With rev-vdW-DF2//r2SCAN+rVV10, we obtain for NH2 adsorbed on amorphous InGaZnO4 with 6.9 OH per nm² (coverage 0.86 per nm², intact) (remark: not checked against measurements; one small patch, and a learned potential made the glass; the surface is metastable, as it has a lower form; a bond of the surface opens) a binding energy to the surface (negative if bound) of -0.95 eV. With r2SCAN+rVV10, we obtain for the reaction OMe* + SiMe3(NMe2) → NMe2* + SiMe3(OMe) (SiMe3(NMe2) = (dimethylamino)trimethylsilane) on (101)-oriented α-cristobalite SiO2 capped with 4.9 OCH3 per nm² of surface (1.63 nm² cell) a length of the new N-Si bond in the product of 1.69 Å. Calculations on the saddle point for C migration into the Ru(10-10) surface (1.4 C atoms/nm², between its most stable site on the surface and that up to 2.15 Å deep) with rev-vdW-DF2 yield a height of C relative to the top atomic plane of the clean surface of 0.13 Å, a shortest d(C–Ru) of 1.84 Å and a QTAIM charge of C of -0.58 e. Calculations on HF on chlorine-terminated monoclinic HfO2(-111) with terminal and bridging Cl densities of 2.3 and 6.9 per nm² (coverage 0.76 per nm², reacted: split into F (on Hf) and H (on Cl), 1 F-H bond opened) with r2SCAN+rVV10 (remark: not checked against measurements; other products may be lower) yield a reaction energy for chemisorption from the gas, with reaction at the surface (negative = exothermic) of -0.87 eV.